Simulation summary

Crystal, Symmetry, System, Method, Volume [Å3/atom]
Eu₂Os₃Al₁₀, "P4/mbm, #127", -, PBE+U, 17.7
MoCSi, I4mm, -, PBEsol, 11.4
Li₂Be₂GeS, "P4mm, #99", -, SevenNet-0 (machine-learned potential), 13.2
Ba2ZrSnO6, P4/mmm, P4/mmm order with 33% unlike pairs, rigid-ion Morse (force field), 14.4